Computed values

Compound, Symmetry, Functional, Remark, Magnetization M [μB per atom]
Rb2CuVCl6, C2/m, r2SCAN+rVV10, -, 0.0
Heusler TmPd2Pb, -, r2SCAN, 4f moments left out, 0.0
UMnB4, Pbam, r2SCAN, -, 0.0
MnSnAs2, Pna21, PBEsol, -, 0.0
K2PtI6, R-3, r2SCAN+rVV10, -, 0.0
TiFe5Si4, C2/m, r2SCAN, -, 0.0
LaMnNi4, Cmmm, r2SCAN, -, 0.8
CsTaS4, Cmcm, r2SCAN+rVV10, -, 0.0
NiV2Se4, C2/m, PBE, -, 0.0
NaTlCa2S4, Cmmm, r2SCAN+rVV10, -, 0.0
CeThN3, C2/m, PBEsol, -, 0.0
CaMn2Sb2, I41md, r2SCAN, -, 0.0
Ag8Ge, I4/mmm, r2SCAN+rVV10, -, 0.0
SiC, P-6m2, PBE, -, 0.0
LiAgIn2Se4, I-4, r2SCAN, -, 0.0
CsRbSe2, Imm2, r2SCAN, -, 0.0